Compound	Space group	Case	Functional	Remark	Result
L11 PtCu	R-3m	-1% biaxial strain in the (0001) plane	BLYP	-	electronic density of states near the Fermi level (within about 0.2 eV) 0.436 states/eV per atom; average Fermi velocity 7.423 10⁵ m/s; average in-plane stress (σ_xx + σ_yy)/2 (tensile > 0) -2.881 GPa
NbSe2	-	sheet	DFT (PBEsol)	-	electronic density of states near the Fermi level (within about 0.2 eV) 0.693 states/eV per atom
Bi3AlN4	P-43m	-	SCAN	-	electronic density of states near the Fermi level (within about 0.2 eV) 0.320 states/eV per atom
purple plague (AuAl₂)	Fm3̄m	with the lattice vectors of AuGa₂	DFT (PBEsol)	-	electronic density of states near the Fermi level (within about 0.2 eV) 0.308 states/eV per atom; average Fermi velocity 10.90 10⁵ m/s; G_Hill 39.49 GPa; polycrystalline Young's modulus (Hill) 103.7 GPa; C11 129.2 GPa; C12 73.95 GPa
Ta₂Se	P4/nmm	-	DFT-LDA	-	electronic density of states near the Fermi level (within about 0.2 eV) 0.537 states/eV per atom
PtTe2	P-3m1	+1% uniaxial strain along [0001]	r2SCAN+D3(BJ)	-	electronic density of states near the Fermi level (within about 0.2 eV) 0.389 states/eV per atom; average Fermi velocity 5.539 10⁵ m/s; energy difference ΔE with respect to the unstrained lattice 0.231 meV per atom; axial stress under uniaxial loading (tensile positive) 0.322 GPa
LuNi2B2C	I4/mmm	+3.6% biaxial strain in the (110) plane	DFT (PBEsol)	-	electronic density of states near the Fermi level (within about 0.2 eV) 0.489 states/eV per atom; energy difference ΔE with respect to the unstrained lattice 34.20 meV per atom; average in-plane stress (σ_xx + σ_yy)/2 (tensile > 0) 14.32 GPa
NbReS₂Se₂	P3m1	-	optB88-vdW	-	electronic density of states near the Fermi level (within about 0.2 eV) 0.783 states/eV per atom
Ag₂Cu₃NiSn₂	Pm	-	DFT (PBEsol)	-	electronic density of states near the Fermi level (within about 0.2 eV) 0.348 states/eV per atom
Ta3B2Si	P-3m1	on the lattice of Ta3C2Si	DFT-LDA	-	electronic density of states near the Fermi level (within about 0.2 eV) 0.567 states/eV per atom
HfSnSe₂Te₂	-	two-dimensional crystal, strained +1% along both in-plane axes	DFT (PBE)	-	electronic density of states near the Fermi level (within about 0.2 eV) 0.257 states/eV per atom; energy difference ΔE with respect to the unstrained lattice 1.742 meV per atom; average in-plane stress (tensile positive) 0.591 N/m
MoGeSi	I4mm	+0.8% biaxial strain in the (001) plane	RPBE	doubtful: the average over energy may be far from the value at the Fermi level itself, and can even change the other way	electronic density of states near the Fermi level (within about 0.2 eV) 0.143 states/eV per atom
MnFe₂Pt	P3m1	with the lattice vectors of MnFe₂Co	SCAN	doubtful	electronic density of states near the Fermi level (within about 0.2 eV) 0.930 states/eV per atom; average Fermi velocity 3.595 10⁵ m/s
MoPdGe	P4/nmm	-	DFT (PBE)	-	electronic density of states near the Fermi level (within about 0.2 eV) 0.630 states/eV per atom
ordered Si₀.₅Sn₀.₅	Cm	biaxially strained by +1.5% in the (001) plane, cell otherwise fixed	DFT-LDA	-	electronic density of states near the Fermi level (within about 0.2 eV) 0.058 states/eV per atom
BiSi₃	Im3̄m	-1% (001) biaxial strain	LDA (VWN)	-	electronic density of states near the Fermi level (within about 0.2 eV) 0.544 states/eV per atom